Calculated properties

HfZrO4 (Pc), interstitial N, net spin 0 μB at charge -1 and 1 μB at charge -2 by r²SCAN (remark: one charge is never the lowest (negative U); such energies were too low in their lab check) -> vertical photoionization energy for electron emission from charge state -2 3.82 eV
bixbyite In2O3 (Ia-3), interstitial H next to interstitial O, net spin 1 μB at charge 0 and 0 μB at charge -1 by HISS (remark: one charge is never the lowest (negative U); such values missed their lab check) -> vertical photoionization energy for electron emission from charge state -1 2.87 eV
monoclinic hafnia (P2_1/c), Si(Hf)-Si(Hf) pair, spin state with total moment 1 μB for defect charge +1 and 0 μB for defect charge 0 by HISS (remark: the host also self-traps holes; such values missed their lab check) -> Franck-Condon photoionization energy for hole release from charge +1 3.37 eV
4H-silicon carbide, Al(Si)-V(Si) pair, hk configuration on Si sites, total magnetic moment 3 μ_B for q = -2 and 2 μ_B for q = -3 by r²SCAN (remark: the spin is unsure; the pair isn't bound at some charges; such energies were too low in their lab check) -> vertical photoionization energy for electron emission from charge state -3 0.58 eV, vertical optical emission energy, defect to valence band, charge -3 before capture 2.03 eV